Simulation summary

[DFT (r2SCAN)] Sr2CoN2 (space group I4/mmm), (101) surface, ending in Sr over N: surface energy = 1.14 J/m²